Computed values

Compound, Space group, System, Theory, e²qQ/h of ²⁷Al [MHz], Integrated spin magnetization in the atom's Voronoi volume [electrons]
wurtzite aluminum nitride, P63mc, "complex of B substituting for Al and Mg substituting for Al, charge +1, spin 1, about Cs symmetry, nucleus: Al with 4 N at 1.87 to 1.92 Å, 1.92 Å from the atom with the most spin", DD-PBE0 on HSE06 geometries, 5.57, 0.002
alpha-alumina, -, "Co interstitial, charge +2, spin 3/2, about Ci symmetry, nucleus: Al with 6 O at 1.81 to 2.08 Å, 2.84 Å from the atom with the most spin, mean of 2 alike", r2SCAN on HSE06 geometries, -2.56, 0.000